DFT results

- the reaction Ir(chd)* → Ir(cyclo[CH2CHCHCHCHCH])* + H* on Ir(211), chd: 1,3-cyclohexadiene: rev-vdW-DF2 (remark: this method missed its lab check; the barrier may be far too high, as the path may not begin at the reactant's lowest pose) energy barrier for the surface reaction from the adsorbed initial state 0.72 eV